Q: What does DFT (r2SCAN) give for LaBiV₂O₈ (I4̄m2)?
A: The electron density-of-states effective mass is 2.9 m0, the conduction band effective density of states Nc at room temperature is 1.3e+20 per cm³, the spacing of the two lowest CBs is 0.27 eV, the hole effective mass mp* is 1.8 m0, the valence-band density-of-states effective mass is 3.1 m0 and the effective valence band density of states (300 K) is 1.4e+20 per cm³.